Crystal; Space group; Case; Functional; Remark; Result
MoN; Pnma; Pt migration by the vacancy mechanism, on Mo's site, paired with a vacancy of Mo, axes b < c < a; RPBE on r2SCAN geometries; "not checked against measurements; the perfect host can distort, which makes this less sure; a structure wasn't relaxed in its final electronic state; activation energies built on it missed their lab check"; "diffusion barrier along [010] 2.79 eV; upper-bound migration barrier for diffusion in the (100) plane 2.89 eV; upper bound on the 3D migration barrier 3.02 eV"
bixbyite Y2O3; -; v_{Y}-mediated Ga_{Y} diffusion, path: the lowest for long-range travel, charge -3; r²SCAN; not checked against measurements; migration barrier 2.30 eV